Computed values

Formula  Space group  Case  Theory  Remark  Result
ZrTiPd  P4/nmm  +0.8% biaxial strain in the (001) plane  r2SCAN  without LO-TO splitting  top zone-centre optical mode 290 cm-1
CaMnSi2O6  R-3  -  PBEsol+SOC  -  magnetization M 0.50 μB/atom
Mg$_{5}$CdTe$_{6}$  Pm  -  r2SCAN  -  E$_{f}$ -0.98 eV atom⁻¹
VCr$_{7}$  Pm-3  -  HSE06  -  volume per atom 11.5 Å³/atom
ZnCuSnSiAs$_{4}$  I-4  -  PET-OMAD-S (machine-learned potential)  -  B$_{0}$ 69 GPa
GaAl2PAs2  Imm2  -  LDA  -  E$_{f}$ -0.45 eV atom⁻¹
AuAs  I4/mmm  on the lattice of AuSb  r2SCAN  -  electronic density of states near the Fermi level (within about 0.2 eV) 0.380 states/eV per atom; average Fermi velocity 9.184 10⁵ m/s; isotropically averaged Drude plasma energy 6.651 eV; ω$_{p}$ (basal plane) 8.037 eV; intraband plasma energy for polarisation parallel to the c axis 1.879 eV; mean ρ$_{0}$ × λ over crystal directions 11.96 10⁻¹⁶ Ω m²
CaMg$_{2}$Pt$_{3}$  P4/mmm  -  HSE06  -  lowest optical-branch frequency at the BZ center (negative for an imaginary mode) 61.62 cm-1